Calculated properties

Calculations on orthorhombic Ir2Sc3Y in Pmc2_1, No. 26 with r2SCAN yield a reflectance (450 nm) of 46 %, a reflectance (550 nm) of 45 %, a reflectance (633 nm) of 47 % and a reflectance (650 nm) of 48 %. With r2SCAN, we obtain for tetragonal BiIn2Ag2 in P4/mbm, No. 127 a states at Fermi level with spin-orbit coupling of 0.36 per eV per atom.